Calculations on AlGe4 (P-1) with DFT-r2SCAN yield a volume of 22.0 Å³/atom. With r2SCAN+rVV10, we obtain for chalcopyrite LiInSe$_{2}$ (#122) a net moment of 0.00 μB/atom. With DFT-r2SCAN, we obtain for orthorhombic Co$_{3}$Se$_{4}$ (#64) a net moment of 0.39 μB/atom. With r2SCAN+U, we obtain for LiCo2O4 (C2/c) a volume of 9.0 Å³/atom. With DFT-r2SCAN, we obtain for rhombohedral ScPt$_{2}$Al$_{4}$ (#166) an energy of formation of -1.02 eV/atom. With DFT-r2SCAN, we obtain for triclinic MgSc$_{2}$WTe$_{6}$ (#2) a net moment of 0.00 μB/atom. Calculations on orthorhombic TbInZrS$_{5}$ (#62) with r2SCAN+rVV10 (remark: 4f moments left out) yield a net moment of 0.00 μB/atom. With DFT-HSE06, we obtain for rhombohedral Lu$_{2}$Sc$_{7}$N$_{9}$ (#148) a net moment of 0.00 μB/atom. With DFT-r2SCAN, we obtain for rhombohedral Ce$_{2}$Fe$_{6}$Be$_{11}$ (#166) a shear modulus of 72 GPa and a Young's modulus of 176 GPa. Calculations on the (015) surface of MnCo (Imma) with DFT-r2SCAN yield a surface energy of 2.16 J/m2. Calculations on ZrAg4As3 (I4/mmm) with r2SCAN+rVV10 yield an energy of formation of -0.08 eV/atom. With r2SCAN+rVV10, we obtain for tetragonal Zn$_{2}$TeSe (#115) a shear modulus of 27 GPa and a Young's modulus of 70 GPa. With DFT-HSE06, we obtain for NaBiTiReO6 (R3) a computed band gap of 1.70 eV. Calculations on monoclinic NiIn$_{2}$GeO$_{6}$ (#14) with r2SCAN+U yield an energy of formation of -1.76 eV/atom. With DFT-r2SCAN, we obtain for monoclinic Pt$_{12}$(BF$_{4}$)(PO$_{4}$)(SO$_{4}$)$_{10}$ (#3) a shear modulus of 17 GPa and a Young's modulus of 44 GPa. Calculations on trigonal Mg$_{2}$NiP$_{2}$ (#143) with r2SCAN+rVV10 yield an energy of formation of -0.64 eV/atom. With PBEsol+DMFT at 600 K with a fixed double counting, paramagnetic, we obtain for tetragonal NiPd$_{5}$In$_{2}$ (#107) a paramagnet's gap by DMFT of 0.0 eV, a mass enhancement by DMFT of 2.10, an electronic heat capacity coefficient γ by DMFT, per formula unit of 8.8 mJ/(mol K²), a largest instantaneous local moment along one axis by DMFT of 1.04 μB and a paramagnet's largest lasting local moment along one axis by DMFT of 0.50 μB. Calculations on monoclinic ZnInGaS$_{4}$ (#11) with r2SCAN+rVV10 yield an energy of formation of -0.86 eV/atom. With DFT-r2SCAN, we obtain for orthorhombic Ti$_{2}$SiAs (#63) a net moment of 0.00 μB/atom. With DFT-PBEsol, we obtain for cotunnite-type ZrO$_{2}$ (#62) a computed band gap of 2.83 eV. When ZrO2 (phase not stated) is measured, the band gap is 5.8 eV (gate oxide). With r2SCAN+rVV10, we obtain for MoGeBi (P-4m2) a volume of 21.3 Å³/atom. With r2SCAN+rVV10, we obtain for the trigonal Sr$_{2}$AgCdSnBi(10-12) surface (#156) a surface energy of 0.79 J/m2. Calculations on monoclinic Nb$_{3}$V$_{2}$Ge (#5) with DFT-r2SCAN yield a volume of 15.9 Å³/atom. With the learned potential PET-MAD, at its own relaxed structure and not DFT's, we obtain for Au3Al (Cmcm) a volume in a learned potential, at its own relaxed structure of 17.23 Å³ per atom, a formation energy in a learned potential, at its own relaxed structures of -0.223 eV per atom and an energy above rivals in a learned potential, at its own relaxed structures of 18 meV per atom.